Relaxed structures from a DFT study of Co(PF3)4 adsorbed on Co/Si-terminated CoSi2(110)

They can include metastable forms and reference structures, such as a clean host or a free molecule. Learned potentials proposed many of the starting structures, and made any amorphous part.

A slab (Co41F12P4Si80), relaxed in rev-vdW-DF2 with the first 72 atoms held:
137
Lattice="13.1029 0 0 -4.3676 12.3535 0 0 0 27.5" pbc="T T F"
Co 0 0 6
Co 6.551 0 6
Si 2.184 0.772 6
Si 8.735 0.772 6
Si 0 2.316 6
Si 6.551 2.316 6
Co 2.184 3.088 6
Co 8.735 3.088 6
Si 4.368 3.861 6
Si 10.919 3.861 6
Si 2.184 5.405 6
Si 8.735 5.405 6
Co -2.184 6.177 6
Co 4.368 6.177 6
Si 0 6.949 6
Si 6.551 6.949 6
Si -2.184 8.493 6
Si 4.368 8.493 6
Co 0 9.265 6
Co 6.552 9.265 6
Si 2.184 10.037 6
Si 8.735 10.037 6
Si 0 11.581 6
Si 6.551 11.581 6
Co 3.276 0 7.891
Co 9.827 0 7.891
Si 5.46 0.772 7.891
Si 12.011 0.772 7.891
Si 3.276 2.316 7.891
Si 9.827 2.316 7.891
Co -1.092 3.088 7.891
Co 5.459 3.088 7.891
Si 1.092 3.861 7.891
Si 7.643 3.861 7.891
Si -1.092 5.405 7.891
Si 5.46 5.405 7.891
Co 1.092 6.177 7.891
Co 7.643 6.177 7.891
Si 3.276 6.949 7.891
Si 9.827 6.949 7.891
Si 1.092 8.493 7.891
Si 7.643 8.493 7.891
Co -3.276 9.265 7.891
Co 3.276 9.265 7.891
Si -1.092 10.037 7.891
Si 5.46 10.037 7.891
Si -3.276 11.581 7.891
Si 3.276 11.581 7.891
Co 0 0 9.783
Co 6.551 0 9.783
Si 2.184 0.772 9.783
Si 8.735 0.772 9.783
Si 0 2.316 9.783
Si 6.551 2.316 9.783
Co 2.184 3.088 9.783
Co 8.735 3.088 9.783
Si 4.368 3.861 9.783
Si 10.919 3.861 9.783
Si 2.184 5.405 9.783
Si 8.735 5.405 9.783
Co -2.184 6.177 9.783
Co 4.368 6.177 9.783
Si 0 6.949 9.783
Si 6.551 6.949 9.783
Si -2.184 8.493 9.783
Si 4.368 8.493 9.783
Co 0 9.265 9.783
Co 6.552 9.265 9.783
Si 2.184 10.037 9.783
Si 8.735 10.037 9.783
Si 0 11.581 9.783
Si 6.551 11.581 9.783
Co 5.441 3.043 11.625
Co 11.981 3.121 11.601
Si 5.476 5.369 11.639
Co 1.095 6.157 11.633
Co 7.65 6.167 11.628
Co -3.272 9.283 11.624
Co -1.049 12.33 11.591
Si 12.033 0.834 11.665
Si 3.242 2.282 11.69
Si 9.8 2.338 11.726
Si 1.072 3.832 11.692
Si 7.641 3.859 11.668
Si -1.116 5.435 11.715
Si 3.273 6.935 11.699
Si 9.841 6.958 11.706
Si 1.088 8.473 11.689
Si 7.665 8.477 11.655
Si -1.075 10.003 11.678
Si 5.491 10.024 11.727
Si -3.249 11.602 11.665
Co 9.825 0.004 11.767
Si 5.492 0.731 11.768
Co 3.284 9.298 11.789
Si 3.257 11.631 11.754
Si 6.813 11.538 13.406
Co 0.151 0.177 13.526
Si 6.522 2.391 13.512
Co 8.687 3.151 13.548
Si 4.272 3.735 13.545
Si 10.915 3.889 13.545
Si 2.168 5.29 13.532
Co 4.381 6.008 13.469
Si 0.044 6.907 13.547
Si 4.489 8.34 13.508
Co 6.689 9.196 13.51
Si 2.094 10.143 13.524
Si -0.089 11.524 13.536
Si 2.359 0.629 13.583
Si 8.657 0.779 13.628
Si -0.203 2.459 13.614
Co 2.058 2.921 13.559
Si 8.719 5.472 13.565
Co -2.187 6.223 13.592
Si 6.538 6.872 13.58
Si -2.222 8.534 13.55
Co -0.002 9.224 13.556
Si 8.891 10.13 13.583
Co 6.409 0.083 13.898
F 3.909 8.627 15.022
P 5.949 11.359 15.5
Co 4.095 12.241 15.738
P 5.608 0.576 15.785
F 4.2 1.344 15.78
F 6.235 9.772 15.828
F 8.435 3.1 16.25
F 7.095 11.853 16.509
P 9.002 1.664 16.689
F 10.527 2.085 16.662
F 0.746 11.764 16.74
F 6.175 1.573 16.893
F 2.628 9.746 17.219
P 3.532 11.026 17.372
F 8.782 1.836 18.243
F 4.718 10.355 18.172
F 2.808 11.672 18.615

A slab (Co41F12P4Si80), relaxed in rev-vdW-DF2 with the first 72 atoms held:
137
Lattice="13.1029 0 0 -4.3676 12.3535 0 0 0 27.5" pbc="T T F"
Co 0 0 6
Co 6.551 0 6
Si 2.184 0.772 6
Si 8.735 0.772 6
Si 0 2.316 6
Si 6.551 2.316 6
Co 2.184 3.088 6
Co 8.735 3.088 6
Si 4.368 3.861 6
Si 10.919 3.861 6
Si 2.184 5.405 6
Si 8.735 5.405 6
Co -2.184 6.177 6
Co 4.368 6.177 6
Si 0 6.949 6
Si 6.551 6.949 6
Si -2.184 8.493 6
Si 4.368 8.493 6
Co 0 9.265 6
Co 6.552 9.265 6
Si 2.184 10.037 6
Si 8.735 10.037 6
Si 0 11.581 6
Si 6.551 11.581 6
Co 3.276 0 7.891
Co 9.827 0 7.891
Si 5.46 0.772 7.891
Si 12.011 0.772 7.891
Si 3.276 2.316 7.891
Si 9.827 2.316 7.891
Co -1.092 3.088 7.891
Co 5.459 3.088 7.891
Si 1.092 3.861 7.891
Si 7.643 3.861 7.891
Si -1.092 5.405 7.891
Si 5.46 5.405 7.891
Co 1.092 6.177 7.891
Co 7.643 6.177 7.891
Si 3.276 6.949 7.891
Si 9.827 6.949 7.891
Si 1.092 8.493 7.891
Si 7.643 8.493 7.891
Co -3.276 9.265 7.891
Co 3.276 9.265 7.891
Si -1.092 10.037 7.891
Si 5.46 10.037 7.891
Si -3.276 11.581 7.891
Si 3.276 11.581 7.891
Co 0 0 9.783
Co 6.551 0 9.783
Si 2.184 0.772 9.783
Si 8.735 0.772 9.783
Si 0 2.316 9.783
Si 6.551 2.316 9.783
Co 2.184 3.088 9.783
Co 8.735 3.088 9.783
Si 4.368 3.861 9.783
Si 10.919 3.861 9.783
Si 2.184 5.405 9.783
Si 8.735 5.405 9.783
Co -2.184 6.177 9.783
Co 4.368 6.177 9.783
Si 0 6.949 9.783
Si 6.551 6.949 9.783
Si -2.184 8.493 9.783
Si 4.368 8.493 9.783
Co 0 9.265 9.783
Co 6.552 9.265 9.783
Si 2.184 10.037 9.783
Si 8.735 10.037 9.783
Si 0 11.581 9.783
Si 6.551 11.581 9.783
Co 3.275 0.004 11.622
Co 5.458 3.106 11.625
Co 7.628 6.173 11.617
Co 9.816 9.265 11.616
Co 5.464 12.349 11.646
Si 5.468 0.777 11.692
Si 12.026 0.758 11.703
Si 3.272 2.321 11.688
Si 9.813 2.318 11.697
Co 12.01 3.085 11.659
Si 1.098 3.838 11.69
Si 7.656 3.852 11.7
Si -1.111 5.404 11.689
Si 5.434 5.424 11.738
Co 1.106 6.178 11.718
Si 3.308 6.934 11.72
Si 9.823 6.945 11.689
Si 1.078 8.511 11.691
Si 7.626 8.504 11.713
Co 3.283 9.26 11.698
Si -1.103 10.04 11.679
Si 5.493 10.033 11.711
Si -3.289 11.589 11.703
Si 3.269 11.601 11.696
Si 2.213 0.738 13.548
Si 8.749 0.765 13.544
Si 0.019 2.305 13.529
Si 6.519 2.351 13.544
Si 10.908 3.867 13.528
Si 2.275 5.34 13.476
Si 8.694 5.422 13.545
Si 6.619 6.9 13.547
Si -0.111 7.016 13.456
Si 4.41 8.455 13.49
Co -0.044 9.302 13.545
Si 2.11 10.101 13.488
Si 6.545 11.591 13.543
Co 6.55 0.032 13.571
Co 2.202 3.067 13.559
Co 8.733 3.083 13.572
Si 4.414 3.821 13.561
Co 10.886 6.176 13.564
Si -2.252 8.527 13.573
Co 6.564 9.252 13.609
Si 8.79 10.015 13.551
Si -0.037 11.635 13.559
Co 8.736 12.342 13.584
Co 4.395 6.185 13.707
F 1.645 7.753 15.985
F 6.604 8.999 16.061
F 6.87 4.812 16.21
F 4.422 9.885 16.444
F 1.628 5.411 16.46
F 4.832 3.647 16.659
P 2.414 6.719 16.932
P 5.294 8.653 16.961
P 5.541 5.014 17.064
Co 4.458 6.782 17.207
F 1.507 6.982 18.211
F 5.851 9.379 18.259
F 6.158 4.47 18.426
P 4.417 6.829 19.276
F 3.669 8.012 20.001
F 3.752 5.634 20.061
F 5.768 6.901 20.081

A slab (Co41F12P4Si80), relaxed in rev-vdW-DF2 with the first 72 atoms held:
137
Lattice="13.1029 0 0 -4.3676 12.3535 0 0 0 27.5" pbc="T T F"
Co 0 0 6
Co 6.551 0 6
Si 2.184 0.772 6
Si 8.735 0.772 6
Si 0 2.316 6
Si 6.551 2.316 6
Co 2.184 3.088 6
Co 8.735 3.088 6
Si 4.368 3.861 6
Si 10.919 3.861 6
Si 2.184 5.405 6
Si 8.735 5.405 6
Co -2.184 6.177 6
Co 4.368 6.177 6
Si 0 6.949 6
Si 6.551 6.949 6
Si -2.184 8.493 6
Si 4.368 8.493 6
Co 0 9.265 6
Co 6.552 9.265 6
Si 2.184 10.037 6
Si 8.735 10.037 6
Si 0 11.581 6
Si 6.551 11.581 6
Co 3.276 0 7.891
Co 9.827 0 7.891
Si 5.46 0.772 7.891
Si 12.011 0.772 7.891
Si 3.276 2.316 7.891
Si 9.827 2.316 7.891
Co -1.092 3.088 7.891
Co 5.459 3.088 7.891
Si 1.092 3.861 7.891
Si 7.643 3.861 7.891
Si -1.092 5.405 7.891
Si 5.46 5.405 7.891
Co 1.092 6.177 7.891
Co 7.643 6.177 7.891
Si 3.276 6.949 7.891
Si 9.827 6.949 7.891
Si 1.092 8.493 7.891
Si 7.643 8.493 7.891
Co -3.276 9.265 7.891
Co 3.276 9.265 7.891
Si -1.092 10.037 7.891
Si 5.46 10.037 7.891
Si -3.276 11.581 7.891
Si 3.276 11.581 7.891
Co 0 0 9.783
Co 6.551 0 9.783
Si 2.184 0.772 9.783
Si 8.735 0.772 9.783
Si 0 2.316 9.783
Si 6.551 2.316 9.783
Co 2.184 3.088 9.783
Co 8.735 3.088 9.783
Si 4.368 3.861 9.783
Si 10.919 3.861 9.783
Si 2.184 5.405 9.783
Si 8.735 5.405 9.783
Co -2.184 6.177 9.783
Co 4.368 6.177 9.783
Si 0 6.949 9.783
Si 6.551 6.949 9.783
Si -2.184 8.493 9.783
Si 4.368 8.493 9.783
Co 0 9.265 9.783
Co 6.552 9.265 9.783
Si 2.184 10.037 9.783
Si 8.735 10.037 9.783
Si 0 11.581 9.783
Si 6.551 11.581 9.783
Co -1.081 3.09 11.641
Co 1.095 6.175 11.625
Co 7.641 6.188 11.644
Co 3.278 9.254 11.642
Co 9.824 9.267 11.626
Co -1.103 12.352 11.644
Co 9.826 0.001 11.732
Si 5.447 0.747 11.669
Si 12.022 0.758 11.72
Si 3.264 2.33 11.721
Si 9.839 2.342 11.669
Co 5.46 3.088 11.732
Si 1.107 3.861 11.688
Si 7.663 3.88 11.669
Si -1.093 5.423 11.694
Si 5.443 5.41 11.72
Si 3.28 6.934 11.688
Si 9.845 6.954 11.694
Si 1.074 8.488 11.693
Si 7.639 8.509 11.689
Si -1.091 10.018 11.693
Si 5.476 10.032 11.72
Si -3.292 11.581 11.689
Si 3.256 11.561 11.669
Si 8.653 0.83 13.429
Si 6.634 2.258 13.43
Si 2.183 0.78 13.525
Si -0.004 2.31 13.528
Co 8.761 3.124 13.542
Si 10.934 3.896 13.491
Si 8.767 5.428 13.489
Si 0.052 6.912 13.548
Si 6.544 6.946 13.526
Si -2.235 8.528 13.547
Si 4.373 8.498 13.527
Si 2.154 10.011 13.49
Si -0.012 11.543 13.488
Co 2.159 12.317 13.541
Co 2.144 3.104 13.565
Si 4.362 3.864 13.641
Si 2.154 5.426 13.562
Co -2.159 6.21 13.576
Co 4.34 6.208 13.565
Co -0.024 9.231 13.576
Co 6.577 9.236 13.566
Si 8.764 10.017 13.562
Si 6.553 11.58 13.643
Co -4.332 12.339 13.566
P 9.703 0.086 15.538
Co 7.641 1.544 15.508
P 5.575 3.004 15.534
F 10.72 1.455 15.602
F 4.559 1.634 15.596
F 6.528 4.419 15.598
F 4.384 11.025 15.601
F 9.442 4.096 16.561
F 1.467 11.347 16.558
P 6.719 0.244 16.925
P 8.557 2.846 16.927
F 4.978 3.425 16.951
F 5.933 12.016 16.954
F 5.747 0.906 17.966
F 9.527 2.184 17.971
F 7.608 3.542 17.967
F 3.298 11.901 17.968

A slab (Co41F12P4Si80), relaxed in rev-vdW-DF2 with the first 72 atoms held:
137
Lattice="13.1029 0 0 -4.3676 12.3535 0 0 0 27.5" pbc="T T F"
Co 0 0 6
Co 6.551 0 6
Si 2.184 0.772 6
Si 8.735 0.772 6
Si 0 2.316 6
Si 6.551 2.316 6
Co 2.184 3.088 6
Co 8.735 3.088 6
Si 4.368 3.861 6
Si 10.919 3.861 6
Si 2.184 5.405 6
Si 8.735 5.405 6
Co -2.184 6.177 6
Co 4.368 6.177 6
Si 0 6.949 6
Si 6.551 6.949 6
Si -2.184 8.493 6
Si 4.368 8.493 6
Co 0 9.265 6
Co 6.552 9.265 6
Si 2.184 10.037 6
Si 8.735 10.037 6
Si 0 11.581 6
Si 6.551 11.581 6
Co 3.276 0 7.891
Co 9.827 0 7.891
Si 5.46 0.772 7.891
Si 12.011 0.772 7.891
Si 3.276 2.316 7.891
Si 9.827 2.316 7.891
Co -1.092 3.088 7.891
Co 5.459 3.088 7.891
Si 1.092 3.861 7.891
Si 7.643 3.861 7.891
Si -1.092 5.405 7.891
Si 5.46 5.405 7.891
Co 1.092 6.177 7.891
Co 7.643 6.177 7.891
Si 3.276 6.949 7.891
Si 9.827 6.949 7.891
Si 1.092 8.493 7.891
Si 7.643 8.493 7.891
Co -3.276 9.265 7.891
Co 3.276 9.265 7.891
Si -1.092 10.037 7.891
Si 5.46 10.037 7.891
Si -3.276 11.581 7.891
Si 3.276 11.581 7.891
Co 0 0 9.783
Co 6.551 0 9.783
Si 2.184 0.772 9.783
Si 8.735 0.772 9.783
Si 0 2.316 9.783
Si 6.551 2.316 9.783
Co 2.184 3.088 9.783
Co 8.735 3.088 9.783
Si 4.368 3.861 9.783
Si 10.919 3.861 9.783
Si 2.184 5.405 9.783
Si 8.735 5.405 9.783
Co -2.184 6.177 9.783
Co 4.368 6.177 9.783
Si 0 6.949 9.783
Si 6.551 6.949 9.783
Si -2.184 8.493 9.783
Si 4.368 8.493 9.783
Co 0 9.265 9.783
Co 6.552 9.265 9.783
Si 2.184 10.037 9.783
Si 8.735 10.037 9.783
Si 0 11.581 9.783
Si 6.551 11.581 9.783
Co 5.462 3.084 11.623
Co 12.006 3.094 11.643
Co 7.654 6.176 11.618
Co -3.267 9.264 11.619
Co -1.092 12.338 11.629
Co 9.828 0.003 11.658
Si 5.469 0.769 11.688
Si 12.024 0.771 11.695
Si 3.271 2.316 11.688
Si 9.812 2.33 11.703
Si 1.095 3.841 11.689
Si 7.658 3.854 11.704
Si -1.124 5.409 11.71
Si 5.47 5.403 11.681
Co 1.087 6.187 11.706
Si 3.295 6.938 11.689
Si 9.844 6.935 11.715
Si 1.062 8.517 11.723
Si 7.642 8.498 11.695
Co 3.262 9.266 11.71
Si -1.075 10.017 11.729
Si 5.475 10.034 11.693
Si -3.293 11.584 11.699
Si 3.269 11.6 11.691
Si 2.202 0.753 13.523
Si 8.722 0.782 13.531
Si -0.014 2.327 13.547
Si 6.525 2.345 13.547
Si 10.927 3.848 13.54
Si 2.273 5.334 13.463
Co 4.41 6.146 13.549
Si -0.053 6.999 13.48
Si 4.455 8.435 13.481
Si 2.11 10.085 13.501
Si -0.028 11.614 13.531
Si 6.56 11.575 13.527
Co -0.001 0.006 13.57
Co 6.542 0.015 13.563
Co 2.187 3.061 13.565
Co 8.736 3.099 13.585
Si 4.41 3.81 13.563
Si 8.681 5.429 13.556
Co 10.909 6.188 13.612
Si 6.618 6.92 13.57
Si -2.253 8.546 13.552
Co 6.578 9.267 13.568
Si 8.778 10.023 13.558
Co -0.039 9.27 13.7
F -1.968 6.207 16.061
F 1.956 6.94 16.075
F -2.195 11.321 16.261
F 2.693 9.196 16.353
F 9.675 8.01 16.612
F 0.086 11.962 16.615
P 1.556 8.231 16.932
P -1.972 7.516 17.027
P -0.927 10.828 17.092
Co -0.397 8.832 17.244
F 2.382 7.806 18.224
F 10.672 6.708 18.315
F -1.339 11.553 18.446
P -0.316 8.763 19.311
F 0.048 7.409 20.03
F -1.609 9.108 20.143
F 0.696 9.698 20.078
